DFT results

| Compound | Space group | Case | Functional | Remark | Result |
|---|---|---|---|---|---|
| single C atom inserted into amorphous W4N | - | averaged over the simulated samples, no tunneling contribution | PBEsol + harmonic transition-state theory on rescaled r2SCAN geometries and vibrations | not checked against measurements; the glass itself settled at a site, which makes this unsure; a cell of the glass isn't fully settled; the settled glass's own saddles weren't calculated, which makes the barrier unsure; a most stable site has a host atom moved to another place, and a lower one may have been missed; for H in metallic glasses such barriers are mostly above the measured ones; a learned potential made the glass; may be off by several orders of magnitude | log10 diffusivity (m²/s, 25 °C) -48.3; log10 diffusivity (m²/s, 100 °C) -39.9; log10 diffusivity (m²/s, 400 °C) -25.0 |
| AlCo | Pm-3m | Ar diffusing interstitially | r2SCAN + harmonic transition-state theory | not checked against measurements; run without spin, though r2SCAN would give the crystal moments; the small cell strains the interstitial, raising its energy; the small cell strains the saddle, raising its energy; most of the impurity would be trapped at vacancies, so a measured diffusivity would be lower | log₁₀ D (D in m²/s) at 100 °C -10.5; log₁₀ D (D in m²/s) at 400 °C -9.0; log₁₀ D (D in m²/s) at 800 °C -8.3; activation energy for diffusion from the Arrhenius slope at 400 °C 0.25 eV; log10 of the diffusion pre-exponential factor D0 (m²/s) at 400 °C -7.1 |
| B2Ti | P6/mmm | Cl diffusing interstitially, slowest axis ∥ [001] | PBEsol + harmonic transition-state theory on rescaled r2SCAN geometries and vibrations | not checked against measurements; the barrier for three-dimensional diffusion is at rougher settings; one hop wasn't confirmed by a DFT saddle, so a barrier may be higher; most of the impurity would be trapped at vacancies, so a measured diffusivity would be lower | log₁₀ D (D in m²/s) at 100 °C -36.7; log₁₀ D (D in m²/s) at 400 °C -23.1; log₁₀ D (D in m²/s) at 800 °C -16.7; activation energy for diffusion from the Arrhenius slope at 400 °C 2.27 eV; log10 of the diffusion pre-exponential factor D0 (m²/s) at 400 °C -6.1 |
| MoSi2 | I4/mmm | B migration by the interstitial mechanism, in the fastest direction, along [001] | r2SCAN+rVV10 + harmonic transition-state theory on rescaled r2SCAN geometries and vibrations | not checked against measurements; most of the impurity would be trapped at vacancies, so a measured diffusivity would be lower | log₁₀ D (D in m²/s) at 100 °C -38.9; log₁₀ D (D in m²/s) at 400 °C -24.2; log₁₀ D (D in m²/s) at 800 °C -17.4; activation energy for diffusion from the Arrhenius slope at 400 °C 2.45 eV; log10 of the diffusion pre-exponential factor D0 (m²/s) at 400 °C -5.9 |